DFT results

compound; space group; case; functional; remark; work function φ [eV]
tetragonal intermetallic Ca4ZnAl; P4/mmm; (110) facet, 13.0 Å thick layer; DFT (PBEsol); -; 3.04
orthorhombic intermetallic V2FeGa; Ama2; (110) facet, 5.6 Å thick layer; r2SCAN meta-GGA; doubtful; 4.34
tetragonal intermetallic AgCuAl; I4mm; (100) facet, 7.8 Å thick layer; DFT (PBEsol); -; 4.18
rhombohedral intermetallic MgZr3Rh4; R-3m; (11-20) facet, 4.6 Å thick layer; DFT (PBEsol); -; 4.00
hexagonal intermetallic Sr3RhIn3Sn2; P-62m; (10-10) facet, 13.3 Å thick layer; r2SCAN meta-GGA; -; 3.08
MgSc4Ag; -; (101) film, about 13 Å thick, with Zr for the outermost Sc; DFT (PBEsol); -; 3.52
tetragonal intermetallic Mg2ZrRh; P4mm; (110) facet, 4.6 Å thick layer; DFT (PBEsol); -; 3.80
tetragonal intermetallic RhCu2In; I-4m2; (100) facet, 7.8 Å thick layer; GAM; -; 4.21